Simulation summary

With r²SCAN ΔSCF on r²SCAN+rVV10 geometries, we obtain for a surface Mo atom (bonded to O and 10 Mo, and to O of the adsorbate; 1.1 Å below the adsorbate-free surface's top heavy atom) beside reacted CF3COOH (split into C2F3O2 (on Mo) and H (on Mo)) on Mo(110) with one threefold-site O atom per two top-layer Mo atoms (2×1 periodicity) (adsorbed at a surface density of 0.89 × 10¹⁴ per cm²) (remark: its lab check passed, but had no case like this; other products may be lower) a Mo 3d5/2 core-level binding energy relative to EF (calibrated against one experimental peak) of 228.24 eV, a Mo 3d5/2 chemical shift referenced to the substrate's own Mo 3d5/2 line of 0.34 eV, a Mo 3d5/2 XPS shift due to initial-state effects, measured from the substrate's own peak of 0.45 eV and a final-state term of ΔEB(Mo 3d5/2) relative to the substrate peak of -0.11 eV. With PBEsol ΔSCF on r²SCAN+rVV10 geometries, we obtain for a Mo atom (in ClMoO2; bonded to 2 O and Cl, and to 3 O of the surface) of the adsorbed product of the step MoO2Cl2 → MoO2Cl* + Cl* on bare rutile SnO2(110) (coverage 0.78 per nm²) (remark: its lab check passed, but had no case like this; its calibration, in a metal, may not carry over; the product may have lower forms; less sure, as electrons probably drifted into a level that the hole pulls down; functionals disagree widely; less sure for a transition metal in a compound) a Mo 3d5/2 core ionization energy (relative to the vacuum level of the surface with no adsorbate, calibrated using one experimental peak) of 238.30 eV. With HSE06 ΔSCF on r²SCAN+rVV10 geometries, we obtain for a Mo atom (in C6H18MoN3; bonded to 3 N, and to 3 O of the surface) of reacted Mo(NMe2)4 (split into C6H18MoN3 (on O) and C2H6N (on Si)) on dehydrated amorphous SiO2 surface exposing strained silicon atoms and bearing 1.4 free OH groups per square nanometer (adsorbed at a surface density of 0.69 × 10¹⁴ per cm²) (remark: its lab check passed, but had no case like this; one small patch, and a learned potential made the glass; the surface is metastable, as it has a lower form; its calibration, in a metal, may not carry over; other products may be lower; less sure for a transition metal in a compound) a Mo 3d5/2 core ionization energy (relative to the vacuum level of the surface with no adsorbate, calibrated using one experimental peak) of 234.67 eV. Calculations on a Mo atom (in ClMoO2; bonded to 2 O and Cl, and to Si of the surface) of the adsorbed product of the step Si-H* + MoO2Cl2 → Si-MoO2Cl* + HCl on Si0.5Ge0.5(100)-(2×1), with one H on each dimer atom (coverage 0.82 per nm²) with HSE06 ΔSCF on r²SCAN+rVV10 geometries (remark: its lab check passed, but had no case like this; one random arrangement of the alloy; its calibration, in a metal, may not carry over; the product may have lower forms; less sure, as electrons probably drifted into a level that the hole pulls down; less sure for a transition metal in a compound) yield a Mo 3d5/2 core ionization energy (relative to the vacuum level of the surface with no adsorbate, calibrated using one experimental peak) of 235.82 eV. With PBEsol ΔSCF on HSE06+D3(BJ) geometries, we obtain for the mean line of the regular Mo atoms inside the monolayer MoS2 in a stack of h-BN on monolayer MoS2 (remark: one small model of the interface) a core-level Mo 3d5/2 binding energy (from the valence band maximum of monolayer MoS2, calibrated to one measured line) of 228.47 eV. Calculations on a Mo atom (bonded to O and 4 Cl, and to Ni of the surface) of intact adsorbed MoOCl4 on pristine NiAl(110) (adsorbed at a surface density of 1.08 × 10¹⁴ per cm²) with r²SCAN ΔSCF on r²SCAN+rVV10 geometries (remark: its lab check passed, but had no case like this; may be in another magnetic state; its calibration, in a metal, may not carry over; at best metastable, as a reacted form is lower; less sure for a transition metal in a compound) yield a Mo 3d5/2 core-level binding energy relative to EF (calibrated against one experimental peak) of 229.00 eV. With PBEsol ΔSCF on r²SCAN+rVV10 geometries, we obtain for a Mo atom (in C4MoO4; bonded to 4 C and O, and to 4 Rh of the surface) of reacted Mo(CO)6 (split into C4MoO4 (on Rh) and 2 × CO (on Rh)) on bare Rh(111) (coverage 1.01 per nm²) (remark: its lab check passed, but had no case like this; its calibration, in a metal, may not carry over; other products may be lower; less sure for a transition metal in a compound) a Mo 3d5/2 core-level binding energy relative to EF (calibrated against one experimental peak) of 227.49 eV. With r²SCAN ΔSCF on r²SCAN+rVV10 geometries, we obtain for a Mo atom (in Cl4Mo; bonded to 4 Cl, and to 3 O of the surface) of the adsorbed product of the step MoCl5 → MoCl4* + Cl* on bare (0001) surface of α-Al2O3 (adsorbed at a surface density of 0.73 × 10¹⁴ per cm²) (remark: its lab check passed, but had no case like this; its calibration, in a metal, may not carry over; the product may have lower forms; less sure, as electrons probably drifted into a level that the hole pulls down; about the mean of a spin-split line; functionals disagree widely; less sure for a transition metal in a compound) a Mo 3d5/2 core ionization energy (relative to the vacuum level of the surface with no adsorbate, calibrated using one experimental peak) of 236.90 eV. With PBEsol ΔSCF on r²SCAN+rVV10 geometries, we obtain for a Mo atom (bonded to 6 C) of gaseous hexacarbonylmolybdenum (Mo(CO)6) (single molecule in vacuum) (remark: its lab check passed, but lacked some of these elements; its calibration, in a metal, may not carry over; less sure for a transition metal in a compound) a Mo 3d5/2 CEBE (vs. vacuum, calibrated to one measured line) of 234.79 eV.